| compound | symmetry | method | computed DD-RSH-CAM E$_{g}$(min. direct) − E$_{g}$(fundamental) [eV] |
|---|---|---|---|
| tetragonal LaAg$_{5}$F$_{8}$ | I$\bar{4}$m2, No. 119 | DD-RSH-CAM with spin-orbit coupling | 0.19 |
| chalcopyrite BeSnP$_{2}$ | - | DD-RSH-CAM with spin-orbit coupling | 0.07 |